Simulation summary

gaseous Mo(CO)4(NH3), name: amminetetracarbonylmolybdenum by ωB97M-V without VV10//ωB97X-D3(BJ) → dipole moment 7.86 D
gaseous (CF3)2CO, name: hexafluoroacetone by ωB97M-V without VV10//ωB97X-D3(BJ) → dipole moment 0.48 D, mean static electronic polarizability 6.77 Å³
isolated neutral C–Sb diatomic system, sign convention: + for a positive Sb end, state: lowest found by scalar-relativistic r²SCAN → dipole moment (1.1 Å apart) 1.03 D, dipole moment (1.2 Å apart) 1.34 D, dipole moment (1.3 Å apart) 1.46 D, dipole moment (1.4 Å apart) 1.58 D, dipole moment (1.5 Å apart) 1.70 D, dipole moment (1.6 Å apart) 1.82 D
an isolated pair of neutral Mn and Tc atoms, lowest electronic state found, positive if the Tc end is positive by scalar-relativistic r²SCAN → dipole moment (0.25 Å apart) -0.73 D, dipole moment (0.3 Å apart) 3.25 D, dipole moment (0.35 Å apart) 1.82 D, dipole moment (0.4 Å apart) 0.40 D, dipole moment (0.45 Å apart) -0.74 D, dipole moment (0.5 Å apart) 0.30 D
gaseous P(iPr)3 by PBE0-D3(BJ) → dipole moment 1.37 D, HOMO energy -6.04 eV, calculated HOMO-LUMO gap 5.84 eV, zero-point energy 745.6 kJ/mol, standard entropy at 298 K 482 J/(mol K), harmonic wavenumber of the strongest infrared band 3037 cm-1
gaseous NiI2 by PBE0-D3(BJ) → dipole moment 0.01 D, HOMO energy -7.96 eV, calculated HOMO-LUMO gap 3.51 eV, zero-point energy 3.7 kJ/mol, standard entropy at 298 K 319 J/(mol K), harmonic wavenumber of the strongest infrared band 355 cm-1
gaseous BaH2 by PBE0-D3(BJ) → dipole moment 6.94 D, HOMO energy -5.22 eV, calculated HOMO-LUMO gap 3.81 eV, zero-point energy 16.0 kJ/mol, standard entropy at 298 K 240 J/(mol K), harmonic wavenumber of the strongest infrared band 1115 cm-1
gaseous ReCp(CO)2(PH3) by PBE0-D3(BJ) → dipole moment 4.40 D, HOMO energy -6.14 eV, calculated HOMO-LUMO gap 5.60 eV, zero-point energy 342.9 kJ/mol, standard entropy at 298 K 455 J/(mol K), harmonic wavenumber of the strongest infrared band 2005 cm-1
isolated neutral Co–Hg diatomic system, sign convention: + for a positive Hg end, state: lowest found by scalar-relativistic r²SCAN → dipole moment (2.4 Å apart) 0.25 D
gaseous Mo2(iPr-amd)2(OAc)2, from the crystal with space group P-1, 1 formula unit per primitive cell by rev-vdW-DF2 → dipole moment 0.00 D, mean Mo-O bond length 2.113 Å, mean Mo-N bond length 2.134 Å, mean bridged Mo-Mo distance 2.091 Å
isolated neutral Ba–Re diatomic system, sign convention: + for a positive Re end, state: lowest found by scalar-relativistic r²SCAN → dipole moment (0.9 Å apart) 2.08 D, dipole moment (1 Å apart) -0.10 D, dipole moment (1.1 Å apart) -1.74 D, dipole moment (1.2 Å apart) -1.50 D, dipole moment (1.3 Å apart) -1.00 D, dipole moment (1.4 Å apart) -1.06 D
gaseous SiCl3OC(CH3)(CHC(CH3)(O)) by ωB97X-D3(BJ) → dipole moment 8.16 D
gaseous In(OiPr), name: isopropoxoindium by ωB97M-V without VV10//ωB97X-D3(BJ) → dipole moment 1.50 D
gaseous Al(iBu)2, name: diisobutylaluminium by ωB97M-V without VV10//ωB97X-D3(BJ) → dipole moment 0.44 D
gaseous In(MeCp)Me, name: methyl(methylcyclopentadienyl)indium by ωB97M-V without VV10//ωB97X-D3(BJ) → dipole moment 0.74 D
gaseous ScCl3 by PBE0-D3(BJ) → dipole moment 0.01 D, HOMO energy -9.26 eV, calculated HOMO-LUMO gap 6.06 eV, zero-point energy 9.4 kJ/mol, standard entropy at 298 K 330 J/(mol K), harmonic wavenumber of the strongest infrared band 481 cm-1